reaction Mo(CH2CHCH2)Cp(CO)2* → Mo(CH2CHCH2)(CO)2* + (Cp)* on Mo(110) precovered with 2.9 CH2CHCH2 per nm², 1.75 nm² surface supercell by harmonic transition-state theory on r²SCAN+rVV10//rev-vdW-DF2 (remark: the same calculation in rev-vdW-DF2 missed its lab check on clean surfaces' barriers; the layer rearranges into a higher form than its reference, and a lower one may exist; the search may have missed a lower arrangement of the layer; a lower path may have been missed; only an estimate, as no saddle converged; may be too fast, as any rise to the separated fragments isn't counted; DFT didn't follow the whole path) -> log10 of the reaction probability per collision from the gas (300 °C, if the layer doesn't block it) -5.7
aqueous-phase scission of the silicon–germanium bond in SiH2(OH)-Ge(GeH3)3 (a molecular model for SiGe) by HF, 3 additional explicit water molecules, 1 M etchant, associative mechanism by PBE0-D3(BJ)/SMD//B3LYP-D4 (remark: this method missed its lab check; ωB97M-V's barriers for Ge and SiGe are far above those from measured etch rates) -> Gibbs energy barrier at 25 °C (largest rise from the reactants or any minimum reached first) 55.5 kJ/mol, log10 of the Eyring rate per bond in s⁻¹ (25 °C, 1 mol/L of etchant) 3.1
P at the coincidence interface of Ru(0001) with β-Si3N4(0001), one solute atom per 1.58 nm², matched at 25:3 surface cells, rotated by 30°, Si3N4 strained by 2.6% and 2.6% by DFT (PBEsol) (remark: the same calculation in r2SCAN missed its lab check; an idealized interface, with no sites tried inside the Si3N4; includes a transfer of charge that parted faces wouldn't have) -> Rice-Wang change in the work of separation per solute atom (negative if embrittling) (solute on the Si3N4 fracture surface) 1.54 eV
monoclinic hafnium dioxide (space group P21/c), substitutional C on the O site, O site in a shell of 3 Hf, mean radius 2.08 Å, charge states +3 and +2 with net moments of 1 μB and 0 μB respectively by HSE06 hybrid DFT (remark: it has rearranged away from the named sites; one charge is never the lowest (negative U); the spin is unsure; such values missed their lab check) -> emission width at 0 K (electron capture at charge +3) 0.53 eV
a-SiOCN containing 11 at.% H (Si40O40N18C10H14 cell), reaction Si-O + H2 → Si-H + H-O of one molecule with one Si-O bond, local environment of one typical 1.63 Å bond: 2 O, 1 N and 1 C around the attacked Si, 2 Si around the departing O, with a 126° bond angle at the latter by transition-state theory on r²SCAN+rVV10 (remark: not checked against measurements; the glass is a bond-switching model; may be several orders of magnitude too high; the attacked bond doesn't fully break; no tunnelling or back reaction) -> log10 of the rate constant in s⁻¹ (once the molecule is beside the bond, 25 °C) -38.0, log10 of the rate per bond in s⁻¹ (in equilibrium with the gas at 1 bar, 25 °C) -41.4
iridium (space group Fm-3m), unsupported Ø 0.65 nm nanowire with [100] axial orientation, made, 9 atoms/cell, 300 K, I ∥ wire axis by PBEsol on rescaled r²SCAN geometries (remark: not checked against measurements; functionals differ widely on its moments; its moments gain little, and may vanish with more k-points) -> ballistic conductance 4.04 G₀, ballistic conductance per cross-sectional area 0.946 ×10¹⁵ S/m², ratio to the bulk's ballistic conductance per area 0.460, ratio to the bulk's conductivity (at the same constant relaxation time) 0.166
a-InGaZnO4, O atom (bonded to 1 In and 3 Ga; 3.15 Å from the defect) at an O vacancy holding one H (charge +1; as H on metal; the missing O was bonded to 2 In, 1 Ga and 1 Zn; nearest metals In at 2.0 Å, Zn at 2.1 Å, Ga at 2.2 Å, In at 2.8 Å and Zn at 3.2 Å) by LAK on r²SCAN geometries (remark: such values missed their lab check; a learned potential made the glass) -> quadrupole coupling C_Q of ¹⁷O -2.65 MHz
amorphous Ga-Zn mixed oxide with a molar Ga-to-Zn ratio of 5:1, Ga atom (neighbours O at 1.82, 1.83, 1.86 and 1.88 Å; H at 2.19 Å; nearest metal Ga at 3.01 Å; 2.19 Å from the defect) at interstitial H (charge 0; as H on metal; nearest metals Zn at 1.9 Å, Ga at 1.9 Å, Ga at 2.2 Å, Ga at 2.9 Å and Zn at 2.9 Å) by HSE06 on r²SCAN geometries (remark: a learned potential made the glass; this method's Ga and In couplings were 30 to 70% too small in two measured radicals; the isotropic part lacks core polarization; this form is never the stable one in HSE06) -> isotropic ⁶⁹Ga hyperfine coupling -60.7 MHz, principal ⁶⁹Ga hyperfine value (smallest in size) -58.6 MHz, principal ⁶⁹Ga hyperfine value (middle in size) -61.2 MHz, principal ⁶⁹Ga hyperfine value (largest in size) -62.4 MHz